Calculated properties

Calculations on La₂RhSr (P6₃/mmc, hexagonal) with r2SCAN yield a volume of 39.4 Å³/atom.

With r2SCAN, we obtain for Cr4SnSe8 (R-3m) a mean Bader charge (Cr) of 1.23 e, a mean Bader charge (Sn) of 1.24 e and a mean Bader charge (Se) of -0.77 e.

Calculations on AgLi₂PaSe₄ (P2/m, monoclinic) with r2SCAN yield a volume of 22.4 Å³/atom.

With r2SCAN, we obtain for Mg2IrZn2 (C2/c) an interband ε2 (3 eV) of 14 and an interband ε2 (5 eV) of 6.5.

Calculations on Ga₄LuNi (Cmcm, orthorhombic) with r2SCAN yield a colour CIELAB (L*) of 83, a colour CIELAB (a*) of 0.00, a colour CIELAB (b*) of 1 and a colour CIELAB (C*) of 1.

Calculations on In₃Pt₁₂Rh (P4/mmm, tetragonal) with r2SCAN yield a site moments (Rh) of 1.03 μB.

With r2SCAN, we obtain for La2Ni9Sb (Cmmm) a states at Fermi level with spin-orbit coupling of 0.65 per eV per atom.

Calculations on AuSi₃Sr (I4mm, tetragonal) with r2SCAN yield a plasma frequency of 5.05 eV, a rms Fermi velocity of 8.65 ×10⁵ m/s, a resistivity times mean free path of 18.6 ×10⁻¹⁶ Ω m², a lowest plasma frequency of 2.49 eV, a highest plasma frequency of 5.92 eV and a resistivity times mean free path along best axis of 14.1 ×10⁻¹⁶ Ω m².